formula & symmetry & case & theory & remark & ¹³C hyperfine A-tensor eigenvalue closest to zero [MHz] & intermediate-magnitude principal value of the ¹³C hyperfine tensor [MHz] & ¹³C hyperfine tensor eigenvalue with the largest absolute value [MHz] & core-polarization correction to the ¹³C Fermi-contact hyperfine coupling [MHz] \\
\hline
4H-SiC & P63mc & Be on Si's site next to Sc on Si's site, 4H polytype, charge -2, spin 1/2, on the hexagonal site of Si and the quasi-cubic site of Si, about Cs symmetry, nucleus: C with 3 Si at 1.84 Å and 1 Be at 1.87 Å, 2.93 Å from the atom with the most spin, mean of 2 alike & HSE06 & - & 10.7 & 10.8 & 21.6 & -3.52 \\
C & Fd-3m & Ag on C's site, charge -2, spin 1/2, about Cs symmetry, nucleus: C with 4 C at 1.54 to 1.57 Å, 4.64 Å from the atom with the most spin & HSE06 & - & 11.1 & 11.2 & 13.7 & -0.54 \\
monoclinic ZrO2 & - & (C_O + C_O) complex, charge -1, spin 1/2, on the O site with 4 Zr at a mean 2.21 Å and the O site with 3 Zr at a mean 2.09 Å, about C1 symmetry, nucleus: C with 1 C at 1.44 Å and 4 Zr at 2.14 to 2.41 Å, part of the defect, 1.44 Å from the atom with the most spin & HSE06 & this charge is never the stable one & -19.9 & -21.2 & 25.0 & -16.1 \\
h-BN & P6_3/mmc & (C_B + C_N) complex, at the measured lattice, charge +1, spin 1/2, about C2v symmetry, nucleus: C with 1 C at 1.43 Å and 2 B at 1.54 Å, part of the defect and with the most spin & HSE06 & - & -9.91 & -10.1 & 142 & -57.6 \\
α-Al2O3 & R-3c & (C_O + Zr_Al) complex, charge 0, spin 1/2, about C1 symmetry, nucleus: C with 3 Al at 1.92 to 2.01 Å and 1 Zr at 2.04 Å, part of the defect and with the most spin & HSE06 & - & -12.1 & -13.3 & 182 & -74.0 \\